Computed values

Task: estimate the DFT (r2SCAN) result for LaTa3O6 (P6322, #182).
Answer: volume 13.6 Å³/atom

Q: What does r²SCAN+rVV10 give for As2SeS2 (C2/c)?
A: The shear modulus is 8 GPa and the Young's modulus is 22 GPa.

Q: What does the Boltzmann equation for a metal (r²SCAN, scaled by Ziman's formula, with PBEsol's spin-orbit correction) give for Mg3Ta5Au4 (P4/mmm, #123) (spin-orbit: if heavy)?
A: The phonon-limited resistivity at 77 K by Ziman's formula in r2SCAN, with any correction for spin-orbit coupling is 8.65 μΩ cm.

Task: estimate the DFT (r2SCAN) result for Mn3Al22C14 (P2/c, #13).
Answer: volume 12.0 Å³/atom

Q: What does DFT (r2SCAN) give for Cu3TiTa3O11 (Cc)?
A: The calculated least direct gap is 1.57 eV.

Task: estimate the DFT-PBEsol result for Hf4Pd3Se (Im-3m, #229).
Answer: energy of formation -0.61 eV/atom

Task: estimate the G₀W₀@r²SCAN result for CsScP2Se6 (P312, #149) (gap: G0W0).
Answer: calculated least direct gap by G0W0, before the exciton 3.86 eV

Task: estimate the G0W0 with spin-orbit coupling result for ZnIn2SnP4 (P-42m, #111).
Answer: calculated band gap 1.35 eV

Q: What does DFT (r2SCAN) give for La3Ga3Al2O12 (Ia-3d, #230)?
A: The calculated band gap is 3.92 eV.

Task: estimate the DFT (r2SCAN) result for the (0001) facet of Li6Pd5As (P-62m, #189).
Answer: surface energy 0.83 J/m2

Task: estimate the DFT (r2SCAN) result for LiBiS2 (R-3m).
Answer: static permittivity 184.5

Task: estimate the DFT-PBEsol result for Sr2LaBiAlO4 (P4/nmm, #129) (wavelength: 633, thickness: 10).
Answer: redness a* 3, yellowness b* -15, chroma C* 15, share of sunlight that a flat surface absorbs 57 %, transmittance of daylight through a film 10 nm thick 88 % and width of the hyperbolic range of photon energy 1.48 eV